Simulation summary

zinc-blende indium monophosphide, Bi_In defect by DD-RSH-CAM => distance from the Bi atom to its nearest neighbour, P (charge +2) 2.61 Å, displacement of the Bi atom from the lattice site (charge +2) 0.03 Å, distance from the Bi atom to its nearest neighbour, P (charge +1) 2.65 Å, displacement of the Bi atom from the lattice site (charge +1) 0.03 Å, distance from the Bi atom to its nearest neighbour, P (charge 0) 2.67 Å, displacement of the Bi atom from the lattice site (charge 0) 0.20 Å